Relaxed structures from a DFT study of the reaction O-H* + GaMe3 → O-GaMe2* + CH4 (first ligand exchange) on hydroxylated monoclinic HfO2(-111), with 2.3 terminal OH and 2.3 bridging OH per nm²

They can include metastable forms, forms that only their symmetry keeps from distorting, and reference structures, such as a clean host or a free molecule. Many lattices were held, and may come from another functional. Learned potentials proposed many of the starting structures, and made any amorphous part.

A slab (3 C, 1 Ga, 21 H, 36 Hf and 78 O atoms), relaxed in r2SCAN+rVV10 with the first 45 atoms held:
139
Lattice="11.8704 0 0 -4.9449 11.0328 0 0 0 27.5" pbc="T T F"
H 5.751 0.775 6.004
H 0.148 4.439 6
H 6.411 8.122 6.001
O 6.536 0.742 6.556
O 0.933 4.409 6.553
O 7.196 8.091 6.554
H 7.313 2.317 6.789
H 1.708 5.995 6.787
H -3.897 9.674 6.787
O 7.827 3.063 7.194
O 2.221 6.74 7.193
O -3.384 10.418 7.194
O 10.59 0.437 7.717
O 4.985 4.115 7.717
O -0.62 7.793 7.717
O 4.18 0.523 7.891
O -1.425 4.201 7.891
O 4.84 7.878 7.891
O 1.743 1.992 8.309
Hf 9.5 2.307 8.263
O 8.008 5.67 8.308
Hf 3.895 5.984 8.263
O 2.403 9.348 8.307
Hf -1.71 9.662 8.263
Hf 6.26 0.164 8.485
O 8.253 0.694 8.528
Hf 3.756 2.563 8.468
Hf 0.655 3.841 8.484
O 2.648 4.372 8.528
Hf -1.849 6.241 8.467
Hf 6.92 7.519 8.484
O -2.957 8.05 8.527
Hf 4.416 9.918 8.467
Hf 0.508 0.409 8.787
Hf 6.774 4.087 8.787
Hf 1.168 7.764 8.787
O 5.817 2.115 9.188
O 0.213 5.793 9.187
O 6.478 9.47 9.187
O -0.555 2.245 9.378
O 5.71 5.923 9.378
O 0.105 9.6 9.378
O 8.502 3.201 9.728
O 2.897 6.879 9.728
O -2.708 10.556 9.728
O 3.699 2.77 10.435
O -1.904 6.436 10.434
O 4.363 10.121 10.435
O 6.609 0.149 10.784
O 1.009 3.83 10.786
O 7.273 7.52 10.79
O 0.206 0.29 10.937
O 6.467 3.98 10.943
O 0.865 7.651 10.937
Hf 5.491 1.986 11.295
Hf -0.106 5.652 11.29
Hf 6.145 9.334 11.289
Hf -0.27 2.278 11.542
Hf 0.387 9.631 11.542
O 4.223 0.41 11.602
O -1.377 4.09 11.618
Hf 5.993 5.965 11.577
O 4.879 7.773 11.596
O 9.624 1.682 11.671
O 4.023 5.362 11.699
O -1.599 9.036 11.672
Hf -2.693 10.859 11.741
Hf 8.508 3.502 11.753
Hf 2.913 7.177 11.758
Hf 8.358 0.121 11.976
Hf 2.759 3.788 11.991
Hf -2.849 7.455 11.975
O 1.762 1.794 12.341
O 8.03 5.48 12.342
O 2.419 9.156 12.345
O 7.237 1.954 12.493
O 1.64 5.63 12.506
O -3.981 9.305 12.541
O 4.531 2.982 12.849
O -1.052 6.686 12.833
O 5.218 10.355 12.847
O -0.292 2.506 13.574
O 6.001 6.286 13.596
O 0.355 9.874 13.577
O 8.807 3.53 13.912
O 3.196 7.237 13.945
O -2.409 10.884 13.892
O 2.393 3.629 14.078
O -3.166 7.336 14.076
O 3.077 11.027 14.055
Hf 1.464 1.688 14.504
Hf 7.702 5.373 14.516
Hf 2.123 9.049 14.498
O 5.592 1.376 14.743
O -0.017 5.068 14.703
Hf -3.619 9.297 14.697
Hf 7.588 1.928 14.774
Hf 4.481 3.198 14.826
Hf 1.991 5.608 14.765
Hf -1.108 6.876 14.796
O 6.27 8.758 14.848
Hf 5.151 10.585 14.807
O 6.502 3.752 14.933
O 0.266 0.077 15.041
Hf -1.267 3.475 15.025
O 0.889 7.452 15.003
Hf -0.607 10.829 15.043
Hf 4.988 7.155 15.16
O 4.048 5.215 15.252
O 9.661 1.571 15.396
O -1.618 8.944 15.438
O 3.911 9.091 15.535
O 3.248 1.633 15.568
O -2.336 5.344 15.571
O 0.413 2.723 16.086
O 6.707 6.306 16.086
O 1.065 10.069 16.096
H 0.933 3.477 16.479
H 1.585 10.82 16.494
H 7.486 7.595 16.632
O 7.316 1.339 16.709
O 1.705 5.021 16.696
O 7.984 8.476 16.756
H 3.382 7.164 17.113
H 8.116 1.293 17.241
H -3.056 8.287 17.209
H 5.866 3.155 17.35
H 2.469 5.003 17.281
H 4.173 3.765 17.363
C 4.308 7.14 17.709
C 5.172 3.866 17.812
Ga 5.842 5.735 17.78
H 4.609 8.178 17.879
H 3.93 6.789 18.681
H 5.055 3.527 18.848
H 8.153 5.981 18.867
C 7.147 6.316 19.142
H 7.166 7.403 19.255
H 6.917 5.882 20.119

A slab (3 C, 1 Ga, 21 H, 36 Hf and 78 O atoms), relaxed in r2SCAN+rVV10 with the first 45 atoms held:
139
Lattice="11.8704 0 0 -4.9449 11.0328 0 0 0 27.5" pbc="T T F"
H 5.751 0.775 6.004
H 0.148 4.439 6
H 6.411 8.122 6.001
O 6.536 0.742 6.556
O 0.933 4.409 6.553
O 7.196 8.091 6.554
H 7.313 2.317 6.789
H 1.708 5.995 6.787
H -3.897 9.674 6.787
O 7.827 3.063 7.194
O 2.221 6.74 7.193
O -3.384 10.418 7.194
O 10.59 0.437 7.717
O 4.985 4.115 7.717
O -0.62 7.793 7.717
O 4.18 0.523 7.891
O -1.425 4.201 7.891
O 4.84 7.878 7.891
O 1.743 1.992 8.309
Hf 9.5 2.307 8.263
O 8.008 5.67 8.308
Hf 3.895 5.984 8.263
O 2.403 9.348 8.307
Hf -1.71 9.662 8.263
Hf 6.26 0.164 8.485
O 8.253 0.694 8.528
Hf 3.756 2.563 8.468
Hf 0.655 3.841 8.484
O 2.648 4.372 8.528
Hf -1.849 6.241 8.467
Hf 6.92 7.519 8.484
O -2.957 8.05 8.527
Hf 4.416 9.918 8.467
Hf 0.508 0.409 8.787
Hf 6.774 4.087 8.787
Hf 1.168 7.764 8.787
O 5.817 2.115 9.188
O 0.213 5.793 9.187
O 6.478 9.47 9.187
O -0.555 2.245 9.378
O 5.71 5.923 9.378
O 0.105 9.6 9.378
O 8.502 3.201 9.728
O 2.897 6.879 9.728
O -2.708 10.556 9.728
O 3.7 2.773 10.436
O -1.904 6.441 10.435
O 4.36 10.116 10.433
O 6.609 0.152 10.78
O 1.01 3.83 10.788
O 7.27 7.508 10.789
O 0.206 0.294 10.937
O 6.468 3.981 10.942
O 0.865 7.652 10.936
Hf 5.488 1.984 11.295
Hf -0.111 5.656 11.293
Hf 6.152 9.332 11.291
Hf -0.266 2.278 11.541
Hf 0.389 9.636 11.538
O 4.221 0.413 11.606
O -1.377 4.09 11.616
Hf 5.99 5.964 11.578
O 4.881 7.77 11.612
O 9.625 1.682 11.666
Hf 8.511 3.493 11.742
O 4.02 5.363 11.697
O -1.59 9.037 11.672
Hf 2.909 7.177 11.752
Hf -2.7 10.85 11.751
Hf 8.359 0.121 11.972
Hf 2.758 3.789 11.993
Hf -2.85 7.472 11.979
O 1.766 1.792 12.346
O 8.034 5.474 12.34
O 2.421 9.155 12.343
O 7.237 1.956 12.492
O 1.638 5.632 12.508
O -3.979 9.301 12.52
O -1.055 6.687 12.838
O 5.215 10.363 12.836
O 4.539 2.992 12.851
O -0.285 2.514 13.573
O 6.004 6.259 13.614
O 0.37 9.9 13.568
O 8.811 3.527 13.901
O 3.199 7.235 13.938
O -2.416 10.876 13.91
O 8.023 0 14.053
O 2.403 3.634 14.083
O -3.175 7.327 14.075
Hf 1.466 1.676 14.505
Hf 7.743 5.348 14.466
Hf 2.113 9.058 14.492
O 5.596 1.391 14.748
O -0.012 5.069 14.721
Hf 7.589 1.931 14.778
Hf 4.485 3.204 14.825
Hf 1.988 5.605 14.77
Hf -1.111 6.886 14.803
O 6.243 8.738 14.793
Hf -3.626 9.272 14.783
Hf 5.153 10.585 14.795
O 0.249 0.078 15.025
Hf -1.257 3.471 15.029
O 6.515 3.775 14.961
O 0.898 7.452 14.989
Hf -0.611 10.829 15.038
Hf 4.951 7.177 15.122
O 4.061 5.228 15.276
O 9.66 1.575 15.392
O -1.563 8.928 15.401
O 3.902 9.09 15.525
O 3.252 1.641 15.567
O -2.34 5.332 15.56
O 0.416 2.717 16.091
O 6.75 6.345 16.136
O 1.068 10.074 16.092
H 0.939 3.466 16.486
H 7.283 7.172 16.457
H 1.588 10.824 16.49
O 7.32 1.342 16.712
O 1.716 5.021 16.703
O 7.968 8.54 16.695
H 3.393 7.178 17.115
H 8.122 1.292 17.241
H -3.109 8.468 17.236
H 2.485 5.003 17.279
H 5.888 3.209 17.377
H 4.175 3.755 17.393
C 4.308 7.183 17.727
H 4.637 8.221 17.827
C 5.165 3.88 17.852
Ga 5.783 5.761 17.872
H 3.903 6.918 18.715
H 5.058 3.516 18.88
H 8.102 5.9 18.946
C 7.129 6.339 19.185
H 7.236 7.427 19.189
H 6.861 6.017 20.195

A slab (3 C, 1 Ga, 21 H, 36 Hf and 78 O atoms), relaxed in r2SCAN+rVV10 with the first 45 atoms held:
139
Lattice="11.8704 0 0 -4.9449 11.0328 0 0 0 27.5" pbc="T T F"
H 5.751 0.775 6.004
H 0.148 4.439 6
H 6.411 8.122 6.001
O 6.536 0.742 6.556
O 0.933 4.409 6.553
O 7.196 8.091 6.554
H 7.313 2.317 6.789
H 1.708 5.995 6.787
H -3.897 9.674 6.787
O 7.827 3.063 7.194
O 2.221 6.74 7.193
O -3.384 10.418 7.194
O 10.59 0.437 7.717
O 4.985 4.115 7.717
O -0.62 7.793 7.717
O 4.18 0.523 7.891
O -1.425 4.201 7.891
O 4.84 7.878 7.891
O 1.743 1.992 8.309
Hf 9.5 2.307 8.263
O 8.008 5.67 8.308
Hf 3.895 5.984 8.263
O 2.403 9.348 8.307
Hf -1.71 9.662 8.263
Hf 6.26 0.164 8.485
O 8.253 0.694 8.528
Hf 3.756 2.563 8.468
Hf 0.655 3.841 8.484
O 2.648 4.372 8.528
Hf -1.849 6.241 8.467
Hf 6.92 7.519 8.484
O -2.957 8.05 8.527
Hf 4.416 9.918 8.467
Hf 0.508 0.409 8.787
Hf 6.774 4.087 8.787
Hf 1.168 7.764 8.787
O 5.817 2.116 9.188
O 0.213 5.793 9.187
O 6.478 9.47 9.187
O -0.556 2.245 9.378
O 5.71 5.923 9.378
O 0.104 9.6 9.378
O 8.502 3.201 9.728
O 2.897 6.879 9.728
O -2.708 10.556 9.728
O 3.703 2.773 10.441
O -1.903 6.445 10.433
O 4.361 10.126 10.433
O 6.609 0.164 10.788
O 1.011 3.825 10.79
O 7.274 7.506 10.778
O 0.205 0.298 10.937
O 6.473 3.973 10.942
O 0.864 7.654 10.939
Hf 5.481 1.986 11.305
Hf -0.11 5.656 11.293
Hf 6.153 9.333 11.291
Hf -0.269 2.279 11.542
Hf 5.998 5.957 11.539
Hf 0.387 9.641 11.55
O 4.219 0.414 11.604
O -1.381 4.09 11.606
O 4.884 7.769 11.602
O 9.617 1.685 11.671
Hf 8.514 3.499 11.748
O 4.024 5.357 11.684
Hf 2.907 7.171 11.745
O -1.585 9.038 11.678
Hf -2.7 10.847 11.755
Hf 8.359 0.118 11.978
Hf 2.763 3.789 12.002
Hf -2.85 7.473 11.981
O 8.04 5.476 12.343
O 2.425 9.16 12.329
O 1.761 1.793 12.355
O 7.231 1.951 12.53
O 1.636 5.625 12.503
O -3.976 9.303 12.499
O -1.06 6.68 12.839
O 5.204 10.363 12.84
O 4.543 2.981 12.879
O -0.303 2.524 13.574
O 6.007 6.243 13.56
O 0.382 9.924 13.582
O 8.811 3.529 13.907
O 3.198 7.222 13.895
O -2.405 10.864 13.922
O 2.413 3.656 14.092
O -3.175 7.339 14.079
O 3.085 11.019 14.08
Hf 1.457 1.678 14.498
Hf 7.737 5.372 14.494
Hf 2.136 9.032 14.47
O -0.017 5.068 14.737
O 6.257 8.759 14.728
Hf 7.587 1.943 14.756
Hf 1.985 5.613 14.782
Hf -1.113 6.889 14.804
Hf -3.618 9.284 14.799
Hf 5.153 10.567 14.804
O 5.604 1.4 14.851
Hf 4.479 3.219 14.868
O 6.515 3.78 14.944
O 0.233 0.096 15.003
Hf -1.262 3.476 15.039
Hf 5.004 7.16 15.016
O 0.899 7.446 14.962
Hf -0.607 10.818 15.09
O 4.054 5.28 15.333
O 9.614 1.576 15.429
O -1.542 8.915 15.404
O 3.233 1.644 15.527
O -2.347 5.338 15.568
O 3.927 9.021 15.554
O 0.411 2.717 16.09
O 6.674 6.39 16.083
O 1.127 9.993 16.055
H 0.933 3.469 16.484
H 7.191 7.136 16.496
H 1.63 10.675 16.539
O 1.722 5.007 16.707
O 7.962 8.69 16.721
O 7.308 1.433 16.808
H 5.48 4.13 17.164
H 8.152 1.401 17.277
H 3.932 3.178 17.276
H 2.515 4.951 17.252
H -3.13 8.672 17.287
H 3.814 0.204 17.43
C 4.906 3.399 17.741
C 4.57 0.182 18.238
Ga 5.854 1.723 18.258
H 0.05 10.214 18.308
H 4.639 3.923 18.668
H 3.951 0.342 19.132
H 7.801 2.635 19.694
C 7.102 1.797 19.785
H 7.686 0.876 19.878
H 6.56 1.93 20.726

A slab (2 C, 1 Ga, 17 H, 36 Hf and 78 O atoms), relaxed in r2SCAN+rVV10 with the first 45 atoms held:
134
Lattice="11.8704 0 0 -4.9449 11.0328 0 0 0 27.5" pbc="T T F"
H 5.751 0.775 6.004
H 0.148 4.439 6
H 6.411 8.122 6.001
O 6.536 0.742 6.556
O 0.933 4.409 6.553
O 7.196 8.091 6.554
H 7.313 2.317 6.789
H 1.708 5.995 6.787
H -3.897 9.674 6.787
O 7.827 3.063 7.194
O 2.221 6.74 7.193
O -3.384 10.418 7.194
O 10.59 0.437 7.717
O 4.985 4.115 7.717
O -0.62 7.793 7.717
O 4.18 0.523 7.891
O -1.425 4.201 7.891
O 4.84 7.878 7.891
O 1.743 1.992 8.309
Hf 9.5 2.307 8.263
O 8.008 5.67 8.308
Hf 3.895 5.984 8.263
O 2.403 9.348 8.307
Hf -1.71 9.662 8.263
Hf 6.26 0.164 8.485
O 8.253 0.694 8.528
Hf 3.756 2.563 8.468
Hf 0.655 3.841 8.484
O 2.648 4.372 8.528
Hf -1.849 6.241 8.467
Hf 6.92 7.519 8.484
O -2.957 8.05 8.527
Hf 4.416 9.918 8.467
Hf 0.508 0.409 8.787
Hf 6.774 4.087 8.787
Hf 1.168 7.764 8.787
O 5.817 2.115 9.188
O 0.213 5.793 9.187
O 6.478 9.47 9.187
O -0.555 2.245 9.378
O 5.71 5.923 9.378
O 0.105 9.6 9.378
O 8.502 3.201 9.728
O 2.897 6.879 9.728
O -2.708 10.556 9.728
O 3.702 2.769 10.436
O -1.902 6.46 10.436
O 4.361 10.13 10.432
O 6.613 0.149 10.784
O 1.009 3.833 10.784
O 7.274 7.504 10.778
O 0.204 0.301 10.939
O 6.473 3.976 10.939
O 0.867 7.654 10.939
Hf 5.49 1.977 11.294
Hf -0.117 5.662 11.294
Hf 6.156 9.332 11.29
Hf -0.266 2.282 11.54
Hf 5.997 5.961 11.532
Hf 0.392 9.634 11.547
O 4.225 0.412 11.615
O -1.386 4.093 11.591
O 4.883 7.765 11.595
O 9.629 1.68 11.695
Hf 8.513 3.496 11.749
O 4.022 5.361 11.684
O -1.581 9.04 11.685
Hf 2.908 7.173 11.754
Hf -2.703 10.846 11.755
Hf 8.36 0.111 11.984
Hf 2.754 3.797 11.985
Hf -2.854 7.484 11.997
O 1.772 1.797 12.349
O 8.033 5.483 12.343
O 2.429 9.148 12.356
O 7.237 1.948 12.505
O 1.629 5.631 12.51
O -3.974 9.304 12.488
O 4.55 3.003 12.845
O 5.187 10.321 12.842
O -1.066 6.677 12.851
O -0.262 2.592 13.559
O 6.001 6.255 13.566
O 0.393 9.903 13.579
O 8.804 3.542 13.908
O 3.216 7.202 13.924
O -2.396 10.879 13.928
O 2.432 3.667 14.08
O -3.179 7.35 14.11
O 3.087 11.012 14.086
Hf 1.472 1.698 14.497
Hf 7.734 5.38 14.482
Hf 2.139 9.036 14.511
O 0.207 0.138 14.849
O 5.599 1.395 14.757
Hf 7.595 1.935 14.783
Hf 4.495 3.21 14.809
O -0.017 5.082 14.768
Hf 1.989 5.612 14.799
Hf -1.115 6.89 14.817
O 6.279 8.764 14.821
Hf 5.153 10.567 14.801
Hf -3.609 9.326 14.851
Hf -1.259 3.472 15.031
O 6.515 3.769 14.99
O 0.909 7.451 14.993
Hf -0.595 10.822 15.042
Hf 5.031 7.144 15.05
O 9.66 1.577 15.391
O 4.053 5.247 15.413
O -1.518 8.897 15.394
O 3.267 1.669 15.565
O -2.368 5.324 15.604
O 3.924 9.01 15.579
O 0.415 2.709 16.09
O 6.679 6.332 16.079
O 1.089 10.072 16.104
H 0.932 3.462 16.49
H 1.603 10.824 16.499
O 7.327 1.386 16.737
O 1.698 5.006 16.728
O -3.767 9.431 16.828
H 8.149 1.303 17.231
H 2.495 4.945 17.262
H -2.993 9.252 17.366
Ga 7.118 5.714 17.766
H -2.642 7.094 17.833
H 6.268 3.35 17.918
H 4.914 4.498 17.876
C 5.896 4.302 18.315
C 8.639 6.585 18.596
H -2.603 5.858 19.116
H 8.294 7.325 19.323
H 5.803 4.212 19.399
